DFT results

ZrVS4 [Pc], (010) surface, 6.0 Å film; BLYP; net spin moment: 0.17 Bohr magnetons per atom
Gd2Pd2In [P4/mbm]; r2SCAN; net spin moment: 2.93 Bohr magnetons per atom
RhAg₂F₈ [No. 12], (100) slab, 4.8 Å thick layer; AM05; net spin moment: 0.18 Bohr magnetons per atom
Pt₂Ni [No. 139], (001) slab, 16.5 Å thick layer; HSE06; net spin moment: 0.58 Bohr magnetons per atom